First-principles data

| Formula | Space group | Case | Functional | Median group speed of heat-carrying modes in the direction of best heat conduction [km/s] | Median τ of heat-carrying phonons along the κ_max direction [ps] |
|---|---|---|---|---|---|
| AgAl5Se8 | P-42m | at 600 K | r2SCAN+rVV10 | 1.4 | 4.4 |